crystal, system, functional, remark, standard free energy change ΔG° at 25 °C [kJ/mol]
"aqueous conversion of [FeCl4]⁻ (tetrahedral, sextet) to [FeCl4(H2O)]⁻ (trigonal bipyramidal, sextet)", water gained or lost referenced to the liquid, r2SCAN-D4/SMD//B3LYP-D4 with no outer waters, not checked against measurements, 27.8
"aqueous conversion of [Ba(C3H2O4)(H2O)6] (distorted dodecahedral, singlet, ligand bound by 2 carboxyl O) to [Ba(C3H2O4)(H2O)7] (square antiprismatic, singlet, ligand bound by 1 carboxyl O)", "balanced by liquid water; ligand, in any protonation state: malonate", ωB97M-V/SMD//B3LYP-D4 with no outer waters, not checked against measurements, 7.4
"aqueous conversion of [Ru(NH2OH)2(H2O)4]³⁺ (octahedral, doublet, ligand bound by 1 O on N and 1 amine N, protonated at O on N and amine N) to [Ru(NH2OH)2(H2O)4]³⁺ (octahedral, doublet, ligand bound by 2 O on N, protonated at amine N ×2)", "ligand, in any protonation state: hydroxylamine", ωB97M-V/SMD//B3LYP-D4 with no outer waters, not checked against measurements, 3.8
"the aqueous conversion of [Ti(C4H4O6)(OH)2(H2O)2] (distorted octahedral, singlet, ligand bound by 1 alcohol O and 1 carboxyl O, protonated at alcohol O and carboxyl O) to [Ti(C4H3O6)(OH)(H2O)2] (octahedral, singlet, ligand bound by 1 alcohol O and 2 carboxyl O, protonated at alcohol O)", "balanced by liquid water; ligand, in any protonation state: L-tartrate", LC-ωPBE-D3(BJ)/SMD//B3LYP-D4 with no outer waters, not checked against measurements, 0.3
"aqueous conversion of [Al(C2H4NO2)2(H2O)2]⁺ (octahedral, singlet, ligand bound by 2 amine N and 2 carboxyl O) to [Al(C2H4NO2)(C2H5NO2)(OH)(H2O)2]⁺ (octahedral, singlet, ligand bound by 1 amine N and 2 carboxyl O, protonated at amine N)", "balanced by liquid water; ligand, in any protonation state: glycinate", r2SCAN-D4/SMD//B3LYP-D4 with no outer waters, not checked against measurements, 9.5
"aqueous conversion of [Mg(OH)2(H2O)4] (distorted octahedral, singlet) to [Mg(OH)2(H2O)2] (tetrahedral, singlet)", water gained or lost referenced to the liquid, ωB97M-V/SMD//B3LYP-D4 with no outer waters, not checked against measurements, -14.4
"aqueous conversion of [TaO(OH)3(H2O)2] (distorted octahedral, singlet) to [Ta(OH)5(H2O)] (octahedral, singlet)", water gained or lost referenced to the liquid, PBE0-D3(BJ)/SMD//B3LYP-D4 with no outer waters, not checked against measurements, -4.6
"aqueous conversion of [Zr(HPO4)(OH)2(H2O)3] (pentagonal bipyramidal, singlet, ligand bound by 2 phosphoryl O, protonated at phosphoryl O) to [Zr(HPO4)(OH)2(H2O)3] (octahedral, singlet, ligand bound by 1 phosphoryl O, protonated at phosphoryl O)", "ligand, in any protonation state: phosphate", LC-ωPBE-D3(BJ)/SMD//B3LYP-D4 with no outer waters, not checked against measurements, 6.3
"aqueous conversion of [PbCl4(H2O)]²⁻ (roughly square pyramidal, singlet) to [PbCl4]²⁻ (seesaw, singlet)", water gained or lost referenced to the liquid, r2SCAN-D4/SMD//B3LYP-D4 with no outer waters, not checked against measurements, -20.9
"aqueous conversion of [Ru(C2H8N2)(H2O)4]³⁺ (octahedral, doublet, ligand bound by 2 amine N) to [Ru(C2H9N2)(OH)(H2O)4]³⁺ (octahedral, doublet, ligand bound by 1 amine N, protonated at amine N)", "balanced by liquid water; ligand, in any protonation state: ethylenediamine", ωB97M-V/SMD//B3LYP-D4 with no outer waters, not checked against measurements, 31.2
"aqueous conversion of [MoO2(C9H6NO)(OH)(H2O)] (distorted octahedral, singlet, ligand bound by 1 phenolic O and 1 ring N) to [MoO3(C9H7NO)] (tetrahedral, singlet, ligand bound by 1 phenolic O, protonated at ring N)", "balanced by liquid water; ligand, in any protonation state: 8-hydroxyquinolinate", LC-ωPBE-D3(BJ)/SMD//B3LYP-D4 with no outer waters, not checked against measurements, 14.5
"aqueous conversion of [Cd(C6H5N3)(H2O)5]²⁺ (octahedral, singlet, ligand bound by 1 ring N, protonated at ring N) to [Cd(C6H5N3)(H2O)6]²⁺ (pentagonal bipyramidal, singlet, ligand bound by 1 ring N, protonated at ring N)", "balanced by liquid water; ligand, in any protonation state: benzotriazole", PBE0-D3(BJ)/SMD//B3LYP-D4 with no outer waters, not checked against measurements, 18.7
"aqueous conversion of [In(CH3S)(H2O)5]²⁺ (distorted octahedral, singlet, ligand bound by 1 thiol S) to [In(CH3S)(H2O)6]²⁺ (pentagonal bipyramidal, singlet, ligand bound by 1 thiol S)", "balanced by liquid water; ligand, in any protonation state: methanethiolate", ωB97M-V/SMD//B3LYP-D4 with no outer waters, not checked against measurements, 17.7
"aqueous conversion of [Zn(C5H7O2)(OH)(H2O)3] (octahedral, singlet, ligand bound by 2 carbonyl O) to [Zn(C5H7O2)(OH)(H2O)] (tetrahedral, singlet, ligand bound by 2 carbonyl O)", "balanced by liquid water; ligand, in any protonation state: acetylacetonate", PBE0-D3(BJ)/SMD//B3LYP-D4 with no outer waters, not checked against measurements, -22.4
"the aqueous conversion of [WO2(C3H3O4)2(H2O)] (distorted octahedral, singlet, ligand bound by 3 carboxyl O, protonated at carboxyl O ×2) to [WO(C3H2O4)(C3H3O4)(OH)] (octahedral, singlet, ligand bound by 4 carboxyl O, protonated at carboxyl O)", "balanced by liquid water; ligand, in any protonation state: malonate", PBE0-D3(BJ)/SMD//B3LYP-D4 with no outer waters, not checked against measurements, -6.8
"aqueous conversion of [RuO2F2(OH)]⁻ (trigonal bipyramidal, triplet) to [RuO2F2(OH)(H2O)]⁻ (octahedral, triplet)", water gained or lost referenced to the liquid, ωB97M-V/SMD//B3LYP-D4 with 12 explicit outer waters and a learned potential's vibrations, not checked against measurements; unsure by about 10 kJ/mol, 46.0
"the aqueous conversion of [Co(C2H3O2)(OH)(H2O)4] (octahedral, quartet, ligand bound by 1 carboxyl O) to [Co(C2H3O2)(OH)(H2O)2] (tetrahedral, quartet, ligand bound by 1 carboxyl O)", "balanced by liquid water; ligand, in any protonation state: acetate", ωB97M-V/SMD//B3LYP-D4 with 12 explicit outer waters and a learned potential's vibrations, not checked against measurements; unsure by about 10 kJ/mol, 36.0
"the aqueous conversion of [MoO2(H2PO4)2(H2O)2] (distorted octahedral, singlet, ligand bound by 2 phosphoryl O, protonated at phosphoryl O ×4) to [MoO2(H2PO4)2(H2O)] (octahedral, singlet, ligand bound by 3 phosphoryl O, protonated at phosphoryl O ×4)", "balanced by liquid water; ligand, in any protonation state: phosphate", PBE0-D3(BJ)/SMD//B3LYP-D4 with no outer waters, not checked against measurements, 5.6
"aqueous conversion of [NbO(C6H4O2)(OH)2(H2O)]⁻ (distorted octahedral, singlet, ligand bound by 2 phenolic O) to [NbO(C6H4O2)(OH)2]⁻ (square pyramidal, singlet, ligand bound by 2 phenolic O)", "balanced by liquid water; ligand, in any protonation state: catecholate", r2SCAN-D4/SMD//B3LYP-D4 with no outer waters, not checked against measurements, 2.2
"the aqueous conversion of [VCl5(H2O)] (octahedral, singlet) to [VCl5] (trigonal bipyramidal, singlet)", balanced by liquid water, PBE0-D3(BJ)/SMD//B3LYP-D4 with no outer waters, not checked against measurements, 13.7
"the aqueous conversion of [Cu(C3H6NO2)(H2O)4]⁺ (octahedral, doublet, ligand bound by 1 amine N and 1 carboxyl O) to [Cu(C3H6NO2)(H2O)2]⁺ (square planar, doublet, ligand bound by 1 amine N and 1 carboxyl O)", "balanced by liquid water; ligand, in any protonation state: β-alaninate", ωB97M-V/SMD//B3LYP-D4 with no outer waters, not checked against measurements, 12.7
"aqueous conversion of [SiF3(OH)(H2O)] (trigonal bipyramidal, singlet) to [SiF3(OH)] (tetrahedral, singlet)", water gained or lost referenced to the liquid, ωB97M-V/SMD//B3LYP-D4 with no outer waters, not checked against measurements, -10.6
"aqueous conversion of [Zn(NH3)2(H2O)4]²⁺ (octahedral, singlet) to [Zn(NH3)2(H2O)2]²⁺ (tetrahedral, singlet)", water gained or lost referenced to the liquid, r2SCAN-D4/SMD//B3LYP-D4 with no outer waters, not checked against measurements, 2.4
"the aqueous conversion of [Fe(NO3)(OH)(H2O)4]⁺ (octahedral, sextet, ligand bound by 1 O) to [Fe(NO3)(OH)(H2O)4]⁺ (pentagonal bipyramidal, sextet, ligand bound by 2 O)", "ligand, in any protonation state: nitrate", PBE0-D3(BJ)/SMD//B3LYP-D4 with no outer waters, not checked against measurements; a structure keeps a stray imaginary mode, 2.9
"the aqueous conversion of [Fe(HCO3)(OH)(H2O)4]⁺ (octahedral, sextet, ligand bound by 1 O, protonated at O) to [Fe(HCO3)(OH)(H2O)3]⁺ (octahedral, sextet, ligand bound by 2 O, protonated at O)", "balanced by liquid water; ligand, in any protonation state: carbonate", r2SCAN-D4/SMD//B3LYP-D4 with no outer waters, not checked against measurements, 6.9
"aqueous conversion of [Ba(HO2)(OH)(H2O)6] (distorted dodecahedral, singlet, ligand bound by 1 O, protonated at O) to [Ba(HO2)(OH)(H2O)3] (trigonal prismatic, singlet, ligand bound by 1 O and 1 OH, protonated at coordinated O)", "balanced by liquid water; ligand, in any protonation state: peroxide", PBE0-D3(BJ)/SMD//B3LYP-D4 with no outer waters, not checked against measurements, -3.8
"the aqueous conversion of [AlF(OH)(H2O)4]⁺ (octahedral, singlet) to [AlF(OH)(H2O)3]⁺ (trigonal bipyramidal, singlet)", balanced by liquid water, LC-ωPBE-D3(BJ)/SMD//B3LYP-D4 with no outer waters, not checked against measurements, 8.1
"aqueous conversion of [Cd(C2H3O2)(H2O)6]⁺ (pentagonal bipyramidal, singlet, ligand bound by 1 carboxyl O) to [Cd(C2H3O2)(H2O)5]⁺ (octahedral, singlet, ligand bound by 1 carboxyl O)", "balanced by liquid water; ligand, in any protonation state: acetate", LC-ωPBE-D3(BJ)/SMD//B3LYP-D4 with no outer waters, not checked against measurements, -18.8
"aqueous conversion of [MnF2(H2O)4] (octahedral, sextet) to [MnF2(H2O)3] (trigonal bipyramidal, sextet)", water gained or lost referenced to the liquid, r2SCAN-D4/SMD//B3LYP-D4 with no outer waters, not checked against measurements, -0.6
"aqueous conversion of [Zn(CH3S)(H2O)4]⁺ (distorted trigonal bipyramidal, singlet, ligand bound by 1 thiol S) to [Zn(CH3S)(H2O)5]⁺ (octahedral, singlet, ligand bound by 1 thiol S)", "balanced by liquid water; ligand, in any protonation state: methanethiolate", r2SCAN-D4/SMD//B3LYP-D4 with no outer waters, not checked against measurements, 5.8
"aqueous conversion of [LaCl2(H2O)7]⁺ (capped square antiprismatic, singlet) to [LaCl2(H2O)5]⁺ (capped trigonal prismatic, singlet)", water gained or lost referenced to the liquid, LC-ωPBE-D3(BJ)/SMD//B3LYP-D4 with no outer waters, not checked against measurements, -3.1
"aqueous conversion of [WO(O2)2(OH)2]²⁻ (distorted pentagonal bipyramidal, singlet, ligand bound by 4 O) to [WO2(O2)2]²⁻ (pentagonal pyramidal, singlet, ligand bound by 4 O)", "balanced by liquid water; ligand, in any protonation state: peroxide", PBE0-D3(BJ)/SMD//B3LYP-D4 with no outer waters, not checked against measurements, -14.8